gas-phase dissociative ionization e⁻ + SnH2(NMe2) → SnH(NMe2) + H⁺ + 2 e⁻
functional: PBE0-D3(BJ)//ωB97X-D3(BJ)
remark: not checked against measurements
thermodynamic energy threshold E_thr at 0 K: 15.13 eV

the gas-phase dissociative electron attachment e⁻ + NEt2 → NEt + C2H5⁻, parent molecule: diethylaminyl radical
functional: r2SCAN-D4//ωB97X-D3(BJ)
remark: not checked against measurements
thermodynamic energy threshold E_thr at 0 K: 3.36 eV

the gas-phase ion-pair formation e⁻ + Ir(CNMe) → Ir⁺ + CNMe⁻ (as loosely held pieces) + e⁻, CNMe: methyl isocyanide
functional: r2SCAN-D4//ωB97X-D3(BJ)
remark: not checked against measurements; a ground state's spin is unsure
thermodynamic energy threshold E_thr at 0 K: 12.04 eV

the gas-phase dissociative electron attachment e⁻ + GeMe(OMe)3 → Ge(OMe)3⁻ + CH3
functional: PBE0-D3(BJ)//ωB97X-D3(BJ)
remark: not checked against measurements
thermodynamic energy threshold E_thr at 0 K: 0.89 eV

gas-phase ion-pair formation e⁻ + GaCl2(OSiMe3) → GaCl(OSiMe3)⁺ (rearranged) + Cl⁻ + e⁻
functional: ωB97M-V//ωB97X-D3(BJ)
remark: not checked against measurements
thermodynamic energy threshold E_thr at 0 K: 6.62 eV

the gas-phase dissociative ionization e⁻ + CuCl(thf) → Cu(thf) + Cl⁺ + 2 e⁻, thf: tetrahydrofuran
functional: B2GP-PLYP-D3(BJ)//ωB97X-D3(BJ)
remark: not checked against measurements
thermodynamic energy threshold E_thr at 0 K: 17.77 eV

gas-phase dissociative electron attachment e⁻ + InH2(OiPr) → InH2 + OiPr⁻
functional: B2GP-PLYP-D3(BJ)//ωB97X-D3(BJ)
remark: not checked against measurements
thermodynamic energy threshold E_thr at 0 K: 1.71 eV

the gas-phase ion-pair formation e⁻ + MgH(tBu) → Mg(tBu)⁺ + H⁻ + e⁻
functional: CCSD(T)//ωB97X-D3(BJ)
remark: not checked against measurements
thermodynamic energy threshold E_thr at 0 K: 8.32 eV